DFT results

## BiO2 in C2/c, (100) surface, atoms: as cut, against: InP
band alignment in G0W0 (on r²SCAN's bands) results
ionization energy (G0W0): 4.32 eV
electron affinity χ at the G_0W_0 level: 2.18 eV
conduction-band discontinuity ΔE_C with respect to InP (one-shot GW): 2.36 eV
G₀W₀ VBO for holes coming from InP: -1.66 eV
G0W0 limiting barrier height from InP: -1.66 eV

## Cd2GeSiP4 in I-4
DFT-HSE06 results
theoretical minimum direct energy gap: 2.08 eV
theoretical band gap including spin-orbit coupling: 2.08 eV

## (310) half-Heusler YPdSb surface
DFT-r2SCAN results
surface energy per unit area: 1.2 J m⁻²

## monoclinic La₁₈Ni₁₂O₄₁ in Cm, #8
DFT-r2SCAN results
magnetic moment: 0.0 μ_B/atom

## monoclinic TlAlI₄ in P2₁/c, #14
r²SCAN+rVV10 results
magnetic moment: 0.0 μ_B/atom

## tetragonal V₂Pt₃ in I4/mmm, #139
DFT-r2SCAN results
elongation of the equilibrium crystal shape: 1
flatness of the Wulff polyhedron: 1.54
relative area of the most exposed facet family in the Wulff construction: 30 %
surface energy weighted by Wulff facet area fractions: 2.067 J m⁻²
E_form (5 nm NP): -0.368 eV atom⁻¹
sphericity of the equilibrium crystal shape: 0.92

## Cu4BiP10 in R3m, (0001) surface
RPBE results
adsorption energy of atomic carbon at the GGA-RPBE level: 4.24 eV

## CeB12 in Fm-3m
DFT-r2SCAN results
V/N: 8 Å3/atom

## (331) cubic LiRhIn₂ surface in Fm3̄m, #225
DFT-r2SCAN results
remark: perhaps lowered by a distortion
surface energy per unit area: 0.9 J m⁻²

## AlMoO3 in P21/m
DFT-r2SCAN results
shear modulus μ: 73 GPa
tensile modulus: 189 GPa

## hexagonal OsAl₂ in P6₄22, #181, no spin
DFT-r2SCAN results
shear modulus μ: 127 GPa
tensile modulus: 316 GPa

## tetragonal CaSeO₄ in I4₁/a, #88
r²SCAN, averaged at 300 K, over all directions results
average effective mass of holes: 7.58 m0